Ti2MoAl (P4/mmm) by r2SCAN => energy liberated on incorporation of H$_{2}$ 1.36 eV per molecule, gravimetric H$_{2}$ uptake in the first step 0.35 %
tetragonal Ti$_{2}$MoPb (P4/mmm) by r2SCAN => energy liberated on incorporation of H$_{2}$ 1.43 eV per molecule, gravimetric H$_{2}$ uptake in the first step 0.44 %
Y3Cu2 (P4/mbm) by r2SCAN (remark: the crystal is unstable) => energy liberated on incorporation of H$_{2}$ 2.74 eV per molecule
orthorhombic Sc$_{2}$Ni$_{2}$Pb (Cmmm) by r2SCAN (remark: the crystal is unstable) => energy liberated on incorporation of H$_{2}$ 1.39 eV per molecule